Calculated properties

With transition-state theory on r²SCAN+rVV10, we obtain for the reaction O-Co(C5H5)* + H2 → O-CoH* + CpH (co-reactant's ligand exchange; following O-H* + CoCp2 → O-Co(C5H5)* + CpH; the grafted Co is bonded to one O and one OH of the surface) on silanol-terminated SiO2(101) in the α-cristobalite structure, α_OH = 4.9 OH/nm² (single silanols only) (1.63 nm² cell) (remark: this method missed its lab check on barriers; a spin crossing wasn't calculated; its electronic state is in doubt; the products lie above the transition state; the reference surface isn't in its lowest form) a log10 of the rate of crossing the barrier in s⁻¹ (from the gas at 1 Torr, per free site, 100 °C) of -1.8, a log10 of the rate of crossing the barrier in s⁻¹ (from the gas at 1 Torr, per free site, 200 °C) of -0.7, a log10 of the rate of crossing the barrier in s⁻¹ (from the gas at 1 Torr, per free site, 300 °C) of 0.0 and a log10 of the rate of crossing the barrier in s⁻¹ (from the gas at 1 Torr, per free site, 400 °C) of 0.5.

Calculations on the reaction Si-H* + SiH3(NMe2) → Si-SiH3* + HNMe2 (ligand exchange on a hydrogen-ended surface) on H/Si(100)-(2×1) with one H at each end of every dimer (1.18 nm² cell) with transition-state theory on HSE06-D3(BJ)//r²SCAN+rVV10 (remark: not checked against measurements) yield a log10 of the rate of crossing the barrier in s⁻¹ (from the gas at 1 Torr, per free site, 100 °C) of -6.3, a log10 of the rate of crossing the barrier in s⁻¹ (from the gas at 1 Torr, per free site, 200 °C) of -4.9, a log10 of the rate of crossing the barrier in s⁻¹ (from the gas at 1 Torr, per free site, 300 °C) of -3.9, a log10 of the rate of crossing the barrier in s⁻¹ (from the gas at 1 Torr, per free site, 400 °C) of -3.2, a log10 of the rate constant of crossing the barrier in s⁻¹ (from the adsorbed state, 100 °C) of -0.9 and a log10 of the rate constant of crossing the barrier in s⁻¹ (from the adsorbed state, 200 °C) of 1.8.

Calculations on the reaction NH3(g) + C2H5* → NH2* + C2H6(g) (exchange with a surface group; the molecule's H atom bonds to the surface group's C atom, and the rest of the molecule stays on the surface) at a surface Ga atom on otherwise adsorbate-free GaN(10-10) surface (a neighbouring N bears H, 1.32 nm² cell) with transition-state theory on RPBE//r²SCAN+rVV10 (remark: not checked against measurements) yield a log10 of the rate of crossing the barrier in s⁻¹ (from the gas at 1 Torr, per free site, 700 °C) of -0.4, a log10 of the rate of crossing the barrier in s⁻¹ (from the gas at 1 Torr, per free site, 900 °C) of 0.1, a log10 of the rate of crossing the barrier in s⁻¹ (from the gas at 1 Torr, per free site, 1100 °C) of 0.5, a log10 of the rate constant of crossing the barrier in s⁻¹ (from the adsorbed state, 700 °C) of 6.1, a log10 of the rate constant of crossing the barrier in s⁻¹ (from the adsorbed state, 900 °C) of 7.4 and a log10 of the rate constant of crossing the barrier in s⁻¹ (from the adsorbed state, 1100 °C) of 8.3.

Calculations on the reaction MeOH → OMe* + H* (dissociative adsorption) on InP(110) surface, no adsorbates or surface termination groups (1.47 nm² cell) with transition-state theory on ωB97M-V//r²SCAN+rVV10 (remark: r2SCAN+rVV10 missed its lab check on barriers) yield a log10 of the rate of crossing the barrier in s⁻¹ (from the gas at 1 Torr, per free site, 200 °C) of -4.2, a log10 of the rate of crossing the barrier in s⁻¹ (from the gas at 1 Torr, per free site, 300 °C) of -3.1, a log10 of the rate of crossing the barrier in s⁻¹ (from the gas at 1 Torr, per free site, 400 °C) of -2.3, a log10 of the rate constant of crossing the barrier in s⁻¹ (from the adsorbed state, 100 °C) of -7.7, a log10 of the rate constant of crossing the barrier in s⁻¹ (from the adsorbed state, 200 °C) of -3.4 and a log10 of the rate constant of crossing the barrier in s⁻¹ (from the adsorbed state, 300 °C) of -0.6.

Calculations on the reaction N-Ti(C5H5)(NMe2)2* + NH3 → N-Ti(C5H5)(NH2)(NMe2)* + HNMe2 (co-reactant's ligand exchange; following N-H* + TiCp(NMe2)3 → N-Ti(C5H5)(NMe2)2* + HNMe2; the grafted Ti is bonded to one N of the surface) on TiN(111) where the next N layer is entirely NH (0.93 nm² cell) with transition-state theory on rev-vdW-DF2//r²SCAN+rVV10 (remark: r2SCAN+rVV10 missed its lab check on barriers; a higher saddle may lie on the way) yield a log10 of the rate of crossing the barrier in s⁻¹ (from the gas at 1 Torr, per free site, 100 °C) of -6.6, a log10 of the rate of crossing the barrier in s⁻¹ (from the gas at 1 Torr, per free site, 200 °C) of -4.7, a log10 of the rate of crossing the barrier in s⁻¹ (from the gas at 1 Torr, per free site, 300 °C) of -3.4, a log10 of the rate of crossing the barrier in s⁻¹ (from the gas at 1 Torr, per free site, 400 °C) of -2.5, a log10 of the rate constant of crossing the barrier in s⁻¹ (from the adsorbed state, 100 °C) of -3.0 and a log10 of the rate constant of crossing the barrier in s⁻¹ (from the adsorbed state, 200 °C) of 0.0.

Calculations on the etch step *Y + *OH + HCl(g) → *Y-Cl + H2O(g) (HCl turning OH into H2O; once the site has reacted with 1 HCl) on adsorbate-free bixbyite Y2O3(111) (1.94 nm² cell) with transition-state theory on HSE06-D3(BJ)//r²SCAN+rVV10 (remark: not checked against measurements) yield a log10 of the rate of crossing the barrier in s⁻¹ (from the gas at 1 Torr, per free site, 25 °C) of 1.2, a log10 of the rate of crossing the barrier in s⁻¹ (from the gas at 1 Torr, per free site, 250 °C) of 1.9, a log10 of the rate of crossing the barrier in s⁻¹ (from the gas at 1 Torr, per free site, 600 °C) of 2.4, a log10 of the rate constant of crossing the barrier in s⁻¹ (from the adsorbed state, 25 °C) of 4.4, a log10 of the rate constant of crossing the barrier in s⁻¹ (from the adsorbed state, 250 °C) of 7.7 and a log10 of the rate constant of crossing the barrier in s⁻¹ (from the adsorbed state, 600 °C) of 9.4.

With transition-state theory on rev-vdW-DF2//r²SCAN+rVV10, we obtain for the reaction O-In(acac)2* + H2O → O-In(OH)(acac)* + Hacac (co-reactant's ligand exchange; following O-H* + In(acac)3 → O-In(acac)2* + Hacac; the grafted In is bonded to one O and two OH of the surface) on hydroxylated β-Ga2O3(010) with 5.8 terminal and 5.8 bridging OH/nm² (1.37 nm² cell) (remark: r2SCAN+rVV10 missed its lab check on barriers; a higher saddle may lie on the way; a lower path may exist; the barrier may be largely the molecule's release from another site; the reference surface relaxed to a lower form) a log10 of the rate of crossing the barrier in s⁻¹ (from the gas at 1 Torr, per free site, 200 °C) of -4.6, a log10 of the rate of crossing the barrier in s⁻¹ (from the gas at 1 Torr, per free site, 300 °C) of -3.5, a log10 of the rate of crossing the barrier in s⁻¹ (from the gas at 1 Torr, per free site, 400 °C) of -2.8, a log10 of the rate constant of crossing the barrier in s⁻¹ (from the adsorbed state, 100 °C) of -6.7, a log10 of the rate constant of crossing the barrier in s⁻¹ (from the adsorbed state, 200 °C) of -2.6 and a log10 of the rate constant of crossing the barrier in s⁻¹ (from the adsorbed state, 300 °C) of 0.1.

Calculations on the etch step (*N)3Si(NH2) + HCl(g) → (*N)2SiCl(NH2) + *NH (HCl breaking the Si-N back bond) on (10-10) face of beta-Si3N4 carrying 4.5 NH2 and 4.5 NH groups per square nanometer (1.32 nm² cell) with transition-state theory on RPBE//r²SCAN+rVV10 (remark: r2SCAN+rVV10 missed its lab check on barriers; a higher saddle may lie on the way; the saddle covers only a later part of the step) yield a log10 of the rate of crossing the barrier in s⁻¹ (from the gas at 1 Torr, per free site, 600 °C) of -5.7.

Calculations on the reaction O-H* + GaMe3 → O-GaMe2* + CH4 (first ligand exchange) on hydroxylated monoclinic HfO2(-111), with 2.3 terminal OH and 2.3 bridging OH per nm² (1.31 nm² cell) with transition-state theory on RPBE//r²SCAN+rVV10 (remark: r2SCAN+rVV10 missed its lab check on barriers; other bonds change too) yield a log10 of the rate of crossing the barrier in s⁻¹ (from the gas at 1 Torr, per free site, 200 °C) of -6.7, a log10 of the rate of crossing the barrier in s⁻¹ (from the gas at 1 Torr, per free site, 300 °C) of -5.5 and a log10 of the rate of crossing the barrier in s⁻¹ (from the gas at 1 Torr, per free site, 400 °C) of -4.6.

With transition-state theory on RPBE//r²SCAN+rVV10, we obtain for the etch step Cl2(g) → Cl (on a further Si) + Cl (on the site's neighbour Si), with the surface's Si-Si parted, and Si-H formed (the first reaction of Cl2 near the Si-Si back bond of (*GeH)(*Si)2SiH) on Si0.5Ge0.5(100)-(2×1), with one H on each dimer atom (near the site: one Si that starts bonded to Si at 2.35, Ge at 2.38, Ge at 2.40 and Ge at 2.41 Å, 1.22 nm² cell) (remark: r2SCAN+rVV10 missed its lab check on barriers; another bond may react more easily; one random arrangement of the alloy; the path was followed in a higher electronic state) a log10 of the rate of crossing the barrier in s⁻¹ (from the gas at 1 Torr, per free site, 25 °C) of -3.5, a log10 of the rate of crossing the barrier in s⁻¹ (from the gas at 1 Torr, per free site, 250 °C) of -0.7 and a log10 of the rate of crossing the barrier in s⁻¹ (from the gas at 1 Torr, per free site, 600 °C) of 1.0.

With transition-state theory on RPBE//r²SCAN+rVV10, we obtain for the reaction H2S → SH* + H* (dissociative adsorption) on monoclinic-phase WO3(001) with no adsorbates (1.08 nm² cell) (remark: r2SCAN+rVV10 missed its lab check on barriers) a log10 of the rate of crossing the barrier in s⁻¹ (from the gas at 1 Torr, per free site, 100 °C) of -12.5, a log10 of the rate of crossing the barrier in s⁻¹ (from the gas at 1 Torr, per free site, 200 °C) of -9.6, a log10 of the rate of crossing the barrier in s⁻¹ (from the gas at 1 Torr, per free site, 300 °C) of -7.7 and a log10 of the rate of crossing the barrier in s⁻¹ (from the gas at 1 Torr, per free site, 400 °C) of -6.3.

With transition-state theory on RPBE//r²SCAN+rVV10, we obtain for the reaction H2(g) + Cl* → H* + HCl(g) (exchange with a surface group; the molecule's H atom bonds to the surface group's Cl atom, and the rest of the molecule stays on the surface) at a surface Ga atom on otherwise clean A-face GaAs(111) in the 2×2 reconstruction (a neighbouring As bears H, 1.66 nm² cell) (remark: not checked against measurements; this method's largest rise lies between other states) a log10 of the rate of crossing the barrier in s⁻¹ (from the gas at 1 Torr, per free site, 400 °C) of -1.4, a log10 of the rate of crossing the barrier in s⁻¹ (from the gas at 1 Torr, per free site, 550 °C) of -0.1 and a log10 of the rate of crossing the barrier in s⁻¹ (from the gas at 1 Torr, per free site, 700 °C) of 0.8.